Computed values

Within r2SCAN+rVV10, cadmium diarsenide (No. 98) is found to have a crystal density of 5.83 g/cm3, an energy relative to competing phases of -25 meV atom⁻¹ and a cohesive energy of the solid of 2.62 eV per atom. Measurements on CdAs2 (I4122) find a density of 5.88 g/cm³ (tetragonal).